Calculated properties

Compound & Symmetry & System & Theory & Result \\
\hline
GaIn5NAs5 & Cm & at 2 gigapascals & TM & N(E) within ~0.4 eV of EF 0.113 states/eV per atom \\
In4N2PAs & Aem2 & - & r2SCAN & theoretical electronic band gap 0.00 eV \\
Nb2La2SrO9 & I4/mmm & - & PBEsol & conduction-band effective mass 0.41 m_e \\
InV2O6 & C2/m & (001) in-plane biaxial strain of +2.25% & r2SCAN & magnetic moment per atom 0.11 μB/atom \\